| crystal | symmetry | case | method | remark | result | measured |
|---|---|---|---|---|---|---|
| Al2TeO6 | #162 | -1.5% (11-20) biaxial strain | DFT-PBEsol | - | average volume per atom 9.2 Å³ per atom | - |
| K3NbO4 | I-42m | - | DFT-r2SCAN | - | bulk modulus B0 36 GPa | - |
| Lu4CO3 | Cmmm | - | DFT-r2SCAN | - | lattice parameter a 6.707 Å; unit-cell parameter b 9.473 Å; unit-cell parameter c 3.361 Å; theoretical density 11.82 g cm⁻³; average nearest-neighbor distance 2.349 Å; shortest O–neighbor distance in the first coordination shell 2.369 Å | - |
| C10H2I2O2S2 | #15 | - | vdW-DF3-opt2 | - | direction-averaged hole mass mh (harmonic mean) 1.783 m_e | - |
| In7GaP5As3 | #156 | - | M06-2X | - | theoretical bandgap energy 3.53 eV | - |
| CaRu2S5O | #8 | +2% axial strain in the [100] direction | DFT-PBEsol | - | average volume per atom 16.1 Å³ per atom | - |
| Sb3AsS6 | #11 | - | r²SCAN+D3(BJ) | - | direction-averaged hole mass mh (harmonic mean) 0.560 m_e | - |
| Sc6C | #162 | - | PET-OMAD-S (machine-learned potential) | - | average volume per atom 21.5 Å³ per atom | - |
| CrNiCo4Al2 | #166 | - | LDA+SOC | - | magnetic moment 0.60 μ_B/atom | - |
| AgCo2AlTe4 | #121 | - | DFT-r2SCAN | not the ground state; doubtful: the cell is unstable against strain in DFT | elastic modulus C11 16.81 GPa; elastic modulus C12 117.7 GPa; elastic modulus C13 56.21 GPa; elastic modulus C33 73.49 GPa; elastic modulus C44 14.78 GPa | - |
| MgCo2Pb | #123 | - | DFT-PBEsol | - | bulk modulus B0 128 GPa | - |
| MgZr4Co5 | #123 | - | SevenNet-0 (machine-learned potential) | - | G_Hill 23.71 GPa; isotropic Young's modulus in the Voigt–Reuss–Hill (VRH) scheme 67.14 GPa; elastic modulus C11 155.5 GPa; elastic modulus C12 118.3 GPa; elastic modulus C13 120.9 GPa; elastic modulus C33 164.5 GPa | - |
| C28H14Cl2N4 | P-1 | +2.25% biaxial strain in the (001) plane | vdW-DF2 | without LO-TO splitting | top zone-centre optical mode 3146 cm^-1 | - |
| Fe3Al2Sn | #164 | - | DFT-PBEsol | - | G_Hill 102.7 GPa; isotropic Young's modulus in the Voigt–Reuss–Hill (VRH) scheme 260.5 GPa; elastic modulus C11 340.2 GPa; elastic modulus C12 120.1 GPa; elastic modulus C13 104.4 GPa; elastic modulus C33 349.7 GPa | - |
| SiO2 | #62 | - | HSE06+BSE | - | refractive index at λ = 589 nm from the Bethe–Salpeter equation 1.771 | SiO2 (amorphous, fused quartz): refractive index 1.46 (visible) |
| MoCoGaC | #186 | - | DFT-HSE06 | - | lowest q = 0 optical phonon frequency ν_opt (minus sign if imaginary) 79.28 cm^-1 | - |